First-principles data

ordered Ge₀.₅Si₀.₅O₂ [I4₁md], (110) face, 4.3 Å thick film; PBEsol; surface energy γ: 1.1 J/m2
rock-salt AlAs, (110) face, 13.0 Å thick film; rVV10 (remark: doubtful: it includes the strain energy of another functional's geometry); surface energy γ: 0.7 J/m2
TaP [I4₁md], (110) face, 4.7 Å thick film; r2SCAN; surface energy γ: 2.1 J/m2
CuBiOTe [P4/nmm], (100) surface, 6.1 Å film; PET-OMAD-S (machine-learned potential); surface energy γ: 0.5 J/m2
Ni2GeSi [P21/m], (010) surface, 5.0 Å film; PBEsol; surface energy γ: 1.8 J/m2
ilmenite-type ZnSnO₃ [R3̄], (0001) face, 9.5 Å thick film; PBE; surface energy γ: 0.3 J/m2
ZnS [R3m], (112̄0) face, 7.7 Å thick film; PBE; surface energy γ: 0.4 J/m2
Cd₂ZnSSe₂ [I4̄m2], (100) face, 10.5 Å thick film; MACE-MPA-0 (machine-learned potential); surface energy γ: 0.3 J/m2
CrSn₂ [P6₂22], (0001) face, 5.0 Å thick film; PBEsol; surface energy γ: 0.6 J/m2
Cu [Fm3̄m], (111) face, 12.6 Å thick film; r2SCAN (remark: doubtful: it includes the strain energy of another functional's geometry); surface energy γ: 1.5 J/m2; vs experiment: Cu (fcc, Fm-3m): mean surface energy = 1.7 J/m²
In2GaP3 [I-4m2], (100) surface, 6.1 Å film; r2SCAN (remark: doubtful: it includes the strain energy of another functional's geometry); surface energy γ: 0.8 J/m2
CoGe [Pm-3m], (110) surface, 8.2 Å film; PBEsol; surface energy γ: 0.8 J/m2
Si₂CGe [P3m1], (112̄0) face, 3.5 Å thick film; LDA (remark: doubtful: it includes the strain energy of another functional's geometry); surface energy γ: 0.6 J/m2
TaNbC2 [R-3m], (11-20) surface, 4.7 Å film; PBEsol (remark: doubtful: it includes the strain energy of another functional's geometry); surface energy γ: 3.7 J/m2
AuAlO2 [R-3m], (11-20) surface, 8.7 Å film; MACE-MPA-0 (machine-learned potential); surface energy γ: 1.1 J/m2
MoPAs [Cmc2₁], (010) face, 11.6 Å thick film; r2SCAN (remark: doubtful: it includes the strain energy of another functional's geometry); surface energy γ: 1.1 J/m2
wurtzite CdSe, (112̄0) face, 8.6 Å thick film; SevenNet-l3i5 (machine-learned potential); surface energy γ: 0.2 J/m2
InAl₂AsSb₂ [P3m1], (112̄0) face, 4.4 Å thick film; PBE; surface energy γ: 0.4 J/m2
WGeSi [I4mm], (100) face, 9.9 Å thick film; PET-MAD-S 1.6 (machine-learned potential); surface energy γ: 2.5 J/m2
monoclinic GaAlO₃ [C2/m], (001) face, 5.6 Å thick film; SevenNet-0 (machine-learned potential); surface energy γ: 0.7 J/m2
Al₂NP [P3m1], (112̄0) face, 15.7 Å thick film; PBEsol (remark: doubtful: it includes the strain energy of another functional's geometry); surface energy γ: 0.2 J/m2
Ti₂CuAl [Pmmm], (110) face, 4.7 Å thick film; PBE; surface energy γ: 1.7 J/m2
FeW₃ [Fm3̄m], (110) face, 6.5 Å thick film; MACE-MPA-0 (machine-learned potential); surface energy γ: 2.8 J/m2
ordered W₀.₇₅Mo₀.₂₅Si₂ [Immm], (010) face, 7.9 Å thick film; r2SCAN (remark: doubtful: it includes the strain energy of another functional's geometry); surface energy γ: 2.5 J/m2
ScSn₃ [P6₃/mmc], (0001) face, 5.6 Å thick film; LDA (remark: doubtful: it includes the strain energy of another functional's geometry); surface energy γ: 0.5 J/m2
InGaAs2 [P3m1], (11-20) surface, 8.3 Å film; PBEsol; surface energy γ: 0.5 J/m2
GaAl3N4 [Cm], (010) surface, 6.3 Å film; LDA (remark: doubtful: it includes the strain energy of another functional's geometry); surface energy γ: 2.4 J/m2
PdNi₂ [Immm], (100) face, 5.3 Å thick film; MEAM (force field); surface energy γ: 1.8 J/m2
SnSi₂CGe₂ [Cm], (010) face, 5.5 Å thick film; PBE; surface energy γ: 0.8 J/m2
Cr2GaC MAX phase [P63/mmc], (11-20) surface, 5.7 Å film; PBEsol (remark: doubtful); surface energy γ: 2.9 J/m2
ε-HfH₂ [I4/mmm], (100) face, 5.2 Å thick film; optB88-vdW; surface energy γ: 2.1 J/m2
CuGaTe₂ [R3̄m], (112̄0) face, 8.1 Å thick film; RPBE (remark: doubtful: it includes the strain energy of another functional's geometry); surface energy γ: 0.2 J/m2